## amorphous InGaZnO4 of low density (5.24 g/cm³), O atom (neighbours Ga at 1.87 Å (which has 4 O), Ga at 1.87 Å (4 O), In at 2.20 Å (3 O); 3.92 Å from the defect) at an O vacancy holding one H (charge 0; as H on metal; the missing O was bonded to 1 In and 2 Zn; nearest metals Zn at 1.6 Å, Zn at 2.0 Å, In at 2.1 Å, Zn at 3.8 Å and In at 4.0 Å)
LAK on r²SCAN geometries results
remark: a learned potential made the glass; it may ionize in a larger cell; this form is never the stable one in HSE06
s-projected atomic spin population (PAW sphere): 0.012 electrons
spin-up minus spin-down p occupancy of the atom's PAW sphere: 0.045 electrons

## amorphous ternary oxide containing indium and gallium in a mole ratio of 1 to 5, Ga atom (neighbours O at 1.84, 1.85, 1.90 and 1.91 Å; nearest metal Ga at 3.07 Å; 3.9 Å from the defect) at an O vacancy holding one H (charge 0; as H on metal; the missing O was bonded to 1 In and 2 Ga; nearest metals Ga at 1.8 Å, Ga at 2.2 Å, In at 2.2 Å, Ga at 2.9 Å and Ga at 3.3 Å)
HSE06 on r²SCAN geometries results
remark: a learned potential made the glass; it may ionize in a larger cell; this form is never the stable one in HSE06
s-projected atomic spin population (PAW sphere): 0.007 electrons
spin-up minus spin-down p occupancy of the atom's PAW sphere: 0.009 electrons
atomic d spin population ρd within the PAW radius: 0.008 electrons

## amorphous ternary oxide containing indium and gallium in a mole ratio of 1 to 1, In atom (neighbours O at 2.11, 2.11, 2.13, 2.17, 2.27 and 2.37 Å; nearest metal In at 3.16 Å; 4.71 Å from the defect) at an O vacancy holding one H (charge 0; as H on metal; the missing O was bonded to 2 In and 1 Ga; nearest metals Ga at 2.0 Å, In at 2.0 Å, In at 2.1 Å, In at 3.7 Å and Ga at 3.7 Å)
LAK on r²SCAN geometries results
remark: a learned potential made the glass; it may ionize in a larger cell; this form is never the stable one in HSE06
s-projected atomic spin population (PAW sphere): 0.005 electrons
spin-up minus spin-down p occupancy of the atom's PAW sphere: 0.001 electrons
atomic d spin population ρd within the PAW radius: 0.001 electrons

## amorphous In-Ga oxide (In:Ga = 1:2), O atom (neighbours Ga at 1.83 Å (which has 4 O), Ga at 1.84 Å (4 O), In at 2.46 Å (6 O); 2.91 Å from the defect) at an O vacancy (charge +1; the missing O was bonded to 3 Ga; nearest metals Ga at 1.6 Å, Ga at 1.8 Å, Ga at 2.1 Å, In at 3.1 Å and Ga at 3.6 Å)
r²SCAN results
remark: a learned potential made the glass; it may ionize in a larger cell; this form is never the stable one in HSE06
s-projected atomic spin population (PAW sphere): 0.007 electrons
spin-up minus spin-down p occupancy of the atom's PAW sphere: 0.052 electrons

## amorphous In-Ga-Zn oxide (In:Ga:Zn = 2:3:1), O atom (neighbours Ga at 1.82 Å (which has 4 O), Ga at 1.88 Å (3 O), Ga at 1.90 Å (5 O); 2.89 Å from the defect) at an O vacancy with one H 2.3 Å away (charge 0; as H on metal; the missing O was bonded to 2 Ga and 1 Zn; the metals nearest to the vacant site are Ga at 1.6 Å, Zn at 2.6 Å, Ga at 2.9 Å, Zn at 3.4 Å and Ga at 3.4 Å)
HSE06 on r²SCAN geometries results
remark: a learned potential made the glass; this form is never the stable one in HSE06
s-projected atomic spin population (PAW sphere): 0.008 electrons
spin-up minus spin-down p occupancy of the atom's PAW sphere: 0.050 electrons

## amorphous ternary oxide containing gallium and zinc in a mole ratio of 5 to 1, Ga atom (neighbours O at 1.80, 1.83, 1.88 and 1.89 Å; nearest metal Ga at 3.07 Å; 4.41 Å from the defect) at an O vacancy with one H 2.3 Å away (charge 0; as H on metal; the missing O was bonded to 3 Ga; the metals nearest to the vacant site are Ga at 1.6 Å, Ga at 1.7 Å, Ga at 1.9 Å, Zn at 3.2 Å and Ga at 3.3 Å)
HSE06 on r²SCAN geometries results
remark: a learned potential made the glass; this form is never the stable one in HSE06
s-projected atomic spin population (PAW sphere): 0.010 electrons
spin-up minus spin-down p occupancy of the atom's PAW sphere: 0.011 electrons
atomic d spin population ρd within the PAW radius: 0.002 electrons

## amorphous Ga2O3, H atom (neighbours Ga at 1.52 Å (which has 4 O); nearest O at 2.35 and 2.52 Å) at an O vacancy with one H 2.5 Å away (charge 0; as H on metal; the missing O was bonded to 3 Ga; the metals nearest to the vacant site are Ga at 1.8 Å, Ga at 1.8 Å, Ga at 2.5 Å, Ga at 3.1 Å and Ga at 3.4 Å)
HSE06 on r²SCAN geometries results
remark: a learned potential made the glass; this form is never the stable one in HSE06
s-projected atomic spin population (PAW sphere): 0.007 electrons

## amorphous In-Ga-Zn oxide (In:Ga:Zn = 3:1:2), O atom (neighbours Ga at 1.86 Å (which has 4 O), Ga at 1.88 Å (4 O), Ga at 1.89 Å (3 O); 3.09 Å from the defect) at an O vacancy with one H 3.6 Å away (charge 0; as H on metal; the missing O was bonded to 3 In and 1 Ga; the metals nearest to the vacant site are Zn at 1.7 Å, Ga at 1.8 Å, In at 2.5 Å, Zn at 2.9 Å and Zn at 3.5 Å)
r²SCAN results
remark: a learned potential made the glass; this form is never the stable one in HSE06
s-projected atomic spin population (PAW sphere): 0.007 electrons
spin-up minus spin-down p occupancy of the atom's PAW sphere: 0.043 electrons

## amorphous ternary oxide containing indium and gallium in a mole ratio of 2 to 1, Ga atom (neighbours O at 1.81, 1.89 and 1.90 Å; H at 1.61 Å; nearest metal In at 3.02 Å; 1.61 Å from the defect) at an O vacancy holding one H (charge 0; as H on metal; the missing O was bonded to 2 In and 2 Ga; nearest metals In at 1.8 Å, Ga at 2.1 Å, In at 2.5 Å, Ga at 2.9 Å and In at 3.0 Å)
HSE06 on r²SCAN geometries results
remark: a learned potential made the glass; it may ionize in a larger cell; this form is never the stable one in HSE06
s-projected atomic spin population (PAW sphere): 0.018 electrons
spin-up minus spin-down p occupancy of the atom's PAW sphere: 0.030 electrons
atomic d spin population ρd within the PAW radius: 0.003 electrons

## amorphous ternary oxide containing gallium and zinc in a mole ratio of 1 to 1, O atom (neighbours Ga at 1.82 Å (which has 4 O), Ga at 1.85 Å (3 O), Zn at 1.90 Å (4 O); 3.31 Å from the defect) at an O vacancy holding one H (charge 0; as H on metal; the missing O was bonded to 3 Ga; nearest metals Ga at 1.9 Å, Ga at 2.0 Å, Ga at 2.4 Å, Zn at 2.9 Å and Zn at 3.4 Å)
LAK on r²SCAN geometries results
remark: a learned potential made the glass; it may ionize in a larger cell; this form is never the stable one in HSE06
s-projected atomic spin population (PAW sphere): 0.011 electrons
spin-up minus spin-down p occupancy of the atom's PAW sphere: 0.036 electrons

## amorphous InGaZnO_x (In/Ga/Zn molar ratio 1/3/2), In atom (neighbours O at 2.10, 2.11, 2.11, 2.15 and 2.21 Å; nearest metal Ga at 3.04 Å; 4.73 Å from the defect) at an O vacancy holding one H (charge 0; as H on metal; the missing O was bonded to 1 In and 2 Ga; nearest metals Ga at 1.7 Å, In at 2.2 Å, Ga at 2.8 Å, Ga at 2.8 Å and Ga at 3.3 Å)
LAK on r²SCAN geometries results
remark: a learned potential made the glass; this form is never the stable one in HSE06
s-projected atomic spin population (PAW sphere): 0.002 electrons
spin-up minus spin-down p occupancy of the atom's PAW sphere: 0.000 electrons
atomic d spin population ρd within the PAW radius: 0.000 electrons

## amorphous In-Zn oxide (In:Zn = 2:1), H atom (neighbours In at 1.90 Å (which has 3 O), In at 2.00 Å (5 O); nearest O at 2.80 and 2.85 Å) at an O vacancy holding one H (charge 0; as H on metal; the missing O was bonded to 3 In; nearest metals In at 1.8 Å, In at 2.3 Å, In at 2.3 Å, Zn at 3.1 Å and In at 3.5 Å)
HSE06 on r²SCAN geometries results
remark: a learned potential made the glass; it may ionize in a larger cell; this form is never the stable one in HSE06
s-projected atomic spin population (PAW sphere): 0.055 electrons

## amorphous ternary oxide containing gallium and zinc in a mole ratio of 1 to 2, O atom (neighbours Zn at 1.88 Å (which has 2 O), Zn at 1.89 Å (4 O), Zn at 1.93 Å (4 O); 3.45 Å from the defect) at an O vacancy holding one H (charge 0; as H on metal; the missing O was bonded to 1 Ga and 3 Zn; nearest metals Ga at 2.0 Å, Zn at 2.0 Å, Zn at 2.5 Å, Zn at 2.5 Å and Zn at 2.8 Å)
HSE06 on r²SCAN geometries results
remark: a learned potential made the glass; this form is never the stable one in HSE06
s-projected atomic spin population (PAW sphere): 0.013 electrons
spin-up minus spin-down p occupancy of the atom's PAW sphere: 0.107 electrons

## amorphous ternary oxide containing gallium and zinc in a mole ratio of 2 to 1, O atom (neighbours Ga at 1.84 Å (which has 4 O), Ga at 1.85 Å (3 O), Zn at 2.04 Å (4 O); 4.84 Å from the defect) at an O vacancy holding one H (charge 0; as H on metal; the missing O was bonded to 2 Ga and 1 Zn; nearest metals Ga at 1.6 Å, Zn at 1.8 Å, Ga at 3.0 Å, Zn at 3.3 Å and Ga at 3.4 Å)
LAK on r²SCAN geometries results
remark: a learned potential made the glass; this form is never the stable one in HSE06
s-projected atomic spin population (PAW sphere): 0.005 electrons
spin-up minus spin-down p occupancy of the atom's PAW sphere: 0.076 electrons

## amorphous InGaZnO_x (In/Ga/Zn molar ratio 4/1/1), H atom (neighbours In at 1.91 Å (which has 4 O), In at 2.05 Å (5 O); nearest O at 2.70 and 2.85 Å) at an O vacancy holding one H (charge 0; as H on metal; the missing O was bonded to 3 In; nearest metals In at 1.9 Å, In at 2.3 Å, In at 2.8 Å, In at 3.1 Å and Ga at 3.1 Å)
HSE06 on r²SCAN geometries results
remark: a learned potential made the glass; the structure isn't a minimum in HSE06; this form is never the stable one in HSE06
s-projected atomic spin population (PAW sphere): 0.004 electrons

## amorphous In-Ga oxide (In:Ga = 3:1), In atom (neighbours O at 2.14, 2.14, 2.16, 2.21, 2.22 and 2.25 Å; nearest metal In at 2.99 Å; 2.77 Å from the defect) at an O vacancy with one H 3.9 Å away (charge 0; as H on metal; the missing O was bonded to 1 In and 2 Ga; the metals nearest to the vacant site are Ga at 1.4 Å, In at 2.2 Å, In at 2.5 Å, In at 2.6 Å and In at 3.6 Å)
HSE06 on r²SCAN geometries results
remark: a learned potential made the glass; this form is never the stable one in HSE06
s-projected atomic spin population (PAW sphere): 0.002 electrons
spin-up minus spin-down p occupancy of the atom's PAW sphere: 0.002 electrons
atomic d spin population ρd within the PAW radius: 0.001 electrons

## amorphous ternary oxide containing indium and zinc in a mole ratio of 1 to 5, O atom (neighbours Zn at 1.98 Å (which has 4 O), Zn at 2.03 Å (4 O), In at 2.11 Å (3 O), In at 2.34 Å (5 O); 3.35 Å from the defect) at an O vacancy with one H 2.7 Å away (charge 0; as H on metal; the missing O was bonded to 1 In and 2 Zn; the metals nearest to the vacant site are In at 1.7 Å, Zn at 2.2 Å, Zn at 2.5 Å, Zn at 2.6 Å and Zn at 3.1 Å)
r²SCAN results
remark: a learned potential made the glass; this form is never the stable one in HSE06
s-projected atomic spin population (PAW sphere): 0.002 electrons
spin-up minus spin-down p occupancy of the atom's PAW sphere: 0.051 electrons

## amorphous In-Zn oxide (In:Zn = 1:1), H atom (neighbours Zn at 1.61 Å (which has 3 O), Zn at 1.66 Å (2 O); nearest O at 2.77 and 2.81 Å) at an O vacancy holding one H (charge 0; as H on metal; the missing O was bonded to 1 In and 2 Zn; nearest metals Zn at 1.8 Å, Zn at 1.9 Å, In at 2.7 Å, Zn at 3.2 Å and Zn at 3.7 Å)
LAK on r²SCAN geometries results
remark: a learned potential made the glass; this form is never the stable one in HSE06
s-projected atomic spin population (PAW sphere): 0.008 electrons

## amorphous In-Ga-Zn oxide (In:Ga:Zn = 3:1:1), Ga atom (neighbours O at 1.85, 1.85 and 2.03 Å; nearest metal In at 3.17 Å; 3.23 Å from the defect) with the most spin in its sphere at an O vacancy holding one H (charge 0; as H on metal; the missing O was bonded to 2 In and 2 Zn; nearest metals Zn at 1.8 Å, In at 2.1 Å, Zn at 2.5 Å, In at 2.5 Å and Zn at 3.7 Å)
r²SCAN results
remark: a learned potential made the glass; it may ionize in a larger cell; this form is never the stable one in HSE06
s-projected atomic spin population (PAW sphere): 0.183 electrons
spin-up minus spin-down p occupancy of the atom's PAW sphere: 0.125 electrons
atomic d spin population ρd within the PAW radius: 0.001 electrons

## amorphous InGaZnO_x (In/Ga/Zn molar ratio 2/1/1), H atom (neighbours Ga at 1.57 Å (which has 3 O), Ga at 1.99 Å (4 O); nearest O at 2.46 and 2.49 Å) at an O vacancy with one H 2.4 Å away (charge 0; as H on metal; the missing O was bonded to 1 In and 2 Ga; the metals nearest to the vacant site are In at 1.8 Å, In at 2.4 Å, Ga at 2.6 Å, Zn at 3.0 Å and Ga at 3.5 Å)
LAK on r²SCAN geometries results
remark: a learned potential made the glass; this form is never the stable one in HSE06
s-projected atomic spin population (PAW sphere): 0.011 electrons

## amorphous InGaZnO_x (In/Ga/Zn molar ratio 1/3/6), O atom (neighbours Ga at 1.89 Å (which has 5 O), Ga at 1.90 Å (3 O), In at 2.16 Å (6 O), Zn at 2.32 Å (5 O); 3.0 Å from the defect) at an O vacancy with one H 2.3 Å away (charge 0; as H on metal; the missing O was bonded to 1 Ga and 2 Zn; the metals nearest to the vacant site are Ga at 1.7 Å, Zn at 1.8 Å, Zn at 2.2 Å, Zn at 2.6 Å and Ga at 3.2 Å)
LAK on r²SCAN geometries results
remark: a learned potential made the glass; this form is never the stable one in HSE06
s-projected atomic spin population (PAW sphere): 0.004 electrons
spin-up minus spin-down p occupancy of the atom's PAW sphere: 0.034 electrons

## amorphous ternary oxide containing gallium and zinc in a mole ratio of 1 to 5, Zn atom (neighbours O at 1.92, 1.94, 1.98 and 2.21 Å; nearest metal Zn at 2.82 Å; 5.4 Å from the defect) at an O vacancy holding one H (charge 0; as H on metal; the missing O was bonded to 4 Zn; nearest metals Zn at 1.9 Å, Zn at 2.0 Å, Zn at 2.1 Å, Zn at 2.4 Å and Zn at 3.6 Å)
r²SCAN results
remark: a learned potential made the glass; this form is never the stable one in HSE06
s-projected atomic spin population (PAW sphere): 0.003 electrons
spin-up minus spin-down p occupancy of the atom's PAW sphere: 0.002 electrons
atomic d spin population ρd within the PAW radius: 0.001 electrons